Computed values

* N₂H₄* → NH₂NH* + H* step on the (0001) facet of Ru precovered with 1.3 DMPD per nm², 1.59 nm² cell, dmpd: 2,4-dimethylpentadienyl: rev-vdW-DF2 (remark: this method missed its lab check on clean surfaces' barriers; the clean surface's cell may differ in width) transition-state destabilization relative to the clean surface, both energies referenced to the gas (positive = less stable) 0.27 eV
* reaction Mo(CH2CHCH2)Cp(CO)2* → Mo(CH2CHCH2)Cp(CO)* + CO* on Mo(321) precovered with 1.8 (Cp) per nm², cell cross-section 1.67 nm^2: RPBE//rev-vdW-DF2 (remark: the clean surface was searched harder than the layer) transition-state destabilization relative to the clean surface, both energies referenced to the gas (positive = less stable) 1.16 eV